{"formula": "SrPt12B6", "sg": "R-3m", "xc": "DFT-r2SCAN", "calculated VBM–CBM gap [eV]": 0.00}